Calculated properties

## CdBi2 in I4/mmm
r2SCAN+rVV10 results
EFG V$_{zz}$ (Cd): -14.0 ×10²¹ V/m²
asymmetry parameter η of the Cd EFG tensor: 0.00
EFG V$_{zz}$ (Bi): -14.4 ×10²¹ V/m²
asymmetry parameter η of the Bi EFG tensor: 0.00
magnitude of the Bi quadrupole coupling constant: 147 MHz
highest nuclear quadrupole resonance frequency of bismuth: 24.4 MHz

## Ag2Au8Zn in C2/m
r2SCAN results
Ag 4d orbital occupancy per atom: 9.9
occupied Ag 4d band center relative to the Fermi level: -4.58 eV
Au 5d orbital occupancy per atom: 9.8
occupied Au 5d band center relative to the Fermi level: -4.42 eV
Zn 3d orbital occupancy per atom: 10
occupied Zn 3d band center relative to the Fermi level: -7.76 eV

## C$_{9}$H$_{14}$N$_{2}$O$_{2}$S$_{2}$ in P$\bar{1}$, #2
r2SCAN+rVV10 results
C 2p orbital occupancy per atom: 2.6
occupied C 2p band centre relative to the VBM: -5.92 eV
H 1s orbital occupancy per atom: 0.6
occupied H 1s band centre relative to the VBM: -5.74 eV
O 2p orbital occupancy per atom: 4.3
occupied O 2p band centre relative to the VBM: -4.75 eV

## BaRh$_{3}$Si$_{6}$ in Cmcm, #63
r2SCAN results
plasma energy ħω_p: 2.56 eV
rms electron group velocity at E$_{F}$: 3.79 ×10⁵ m/s
resistivity–mean free path product (ρλ): 33.0 ×10⁻¹⁶ Ω m²
min. plasma freq.: 1.32 eV
Drude plasma energy (maximum over directions): 3.61 eV
figure of merit ρλ along the optimal transport axis: 17.2 ×10⁻¹⁶ Ω m²